1. Y3Ni2Si2 (yttrium nickel silicide) (Immm), (010) surface plane, film 8.1 angstroms in thickness: DFT-r2SCAN E_surf 1.56 J/m2
2. intermetallic Rh2Pd(0001) (P-3m1), film 13.2 angstroms in thickness: MACE-MPA-0 (machine-learned potential) E_surf 2.08 J/m2
3. intermetallic Sc5CoAg4(110) (P4/mmm), film 9.2 angstroms in thickness: BEEF-vdW (remark: doubtful: it includes the strain energy of another functional's geometry) E_surf 1.17 J/m2
4. P1 Te2 Y3(10-10) (P-3m1), film 7.1 angstroms in thickness: AM05 (remark: doubtful: it includes the strain energy of another functional's geometry) E_surf 1.18 J/m2